Calculated properties

| Crystal | Space group | Case | Theory | Remark | Result |
|---|---|---|---|---|---|
| ZrTiPd | P4/mmm | (101) surface, 12.2 Å film | r²SCAN+D3(BJ)-ATM | - | electron work function 3.19 eV |
| HoPtSi | Pnma | - | MACE-MPA-0 (machine-learned potential) | - | V/N 18.6 Å^3/atom |
| alpha-SnS | Pnma | Be substituting for Sn, 1 in 16 | PBEsol | - | energy of substitution -0.12 eV |
| MgCd3Te4 (010) surface | No. 8 | 4.6 Å film | HSE06 | - | calculated smallest valence-to-conduction band gap at the same k-point 3.201 eV |
| BaLaAgS3 (010) surface | No. 11 | 6.4 Å film | HSE06 | - | surface formation energy 0.75 J/m² |
| Hf3MoRu2 (110) surface | No. 123 | 6.8 Å film | HSE06 | doubtful: it includes the strain energy of another functional's geometry | surface formation energy 2.61 J/m² |
| Sc3Se | - | (001)-cut slab, about 8 Å thick, with In for the outermost Sc | LDA | - | DOS near EF (about ±0.2 eV) 0.809 states/eV per atom |
| Pb4SSeTe2 | No. 166 | substitutional As impurity at the Se site, 1 in 4 | PBEsol | doubtful | energy of substitution 1.46 eV |
| Ti2Ni9Sb | No. 123 | - | r2SCAN | - | cell parameter a 3.618 Å; unit cell dimension c 10.81 Å |
| Fe13Si2 | C2/m | - | WC | - | DOS near EF (about ±0.4 eV) 0.816 states/eV per atom; degree of spin polarisation around EF 13.76 %; largest on-site spin moment 2.311 μB |
| Y6Li2Cu10Sn3Ge9 | P2 | far pair | r²SCAN+D3(BJ)-ATM | - | DOS near EF (about ±0.4 eV) 0.304 states/eV per atom; pair binding energy (negative = bound) -0.074 eV |
| PtAgBi2 (10-10) surface | No. 164 | 7.7 Å film | HSE06 | - | calculated band gap 0.00 eV |
| La9In3N2 | No. 164 | neutral interstitial C, 28-atom cell, from the pure elements | optB88-vdW | doubtful: it includes the strain energy of another functional's geometry | defect formation enthalpy ΔHf -1.01 eV |
| RhNi4 (001) surface | No. 139 | 8.7 Å film | r²SCAN+rVV10 | doubtful: it includes the strain energy of another functional's geometry | surface formation energy 2.90 J/m² |
| Ti2MoGe2Si4 (001) surface | No. 21 | 6.5 Å film | PBEsol | - | electron work function 3.82 eV |
| Y4As3Sb | No. 65 | substitutional Ge impurity at the Sb site, 1 in 4 | LDA | - | DOS near EF (about ±0.4 eV) 0.223 states/eV per atom |